r2SCANh run on Mg14CdZnO16 (P4/mmm, tetragonal) finished: average volume per atom = 9.5 A^3/atom